{"formula": "Ta₂TiSe₄", "sg": "#12", "xc": "PBEsol", "total magnetic moment per atom [μB per atom]": 0.14}